Crystal  Space group  System  Theory  Remark  Result
Nb2WCo8Al  R3m  Re substituting for W, 1 in 4  r²SCAN  -  density of states within about 0.4 eV of the Fermi level 0.956 states/eV per atom; spin polarisation near the Fermi level -36.25 %; net spin moment of the cell 52.85 μB; largest spin moment on one atom 1.771 μB
Au6AgIn3  P21/m  V_In^× (next to 1 Ag and 8 Au), 40-atom supercell  HSE  -  density of states within about 0.4 eV of the Fermi level 0.278 states/eV per atom
(010)-oriented ordered HgSe0.2Te0.8 surface  Cm  d_slab = 9.1 Å  vdW-DF3-opt2  doubtful: it includes the strain energy of another functional's geometry  surface energy 0.21 J/m²
D03 Ta3W  -  -  HSE  doubtful: it includes the strain energy of another functional's geometry  formation energy -0.04 eV per atom
(100)-oriented Tl2CdGeS4 surface  I-42m  d_slab = 11.5 Å  PET-MAD-S 1.6 (machine-learned potential)  -  surface energy 0.22 J/m²
Ba3Ag3Al2CdGe6  F222  -  mBEEF  -  density of states within about 0.4 eV of the Fermi level 0.257 states/eV per atom
ZrS2I2  -  Br_I in a sheet, 1/12 substitution  GGA-PBEsol  -  ionization energy 6.06 eV
Pt3Cu5  R-3m  Pt_Cu^× (site 1 of 3), supercell of 32 atoms, under copper-rich conditions  HSE  doubtful: it includes the strain energy of another functional's geometry  formation energy 0.58 eV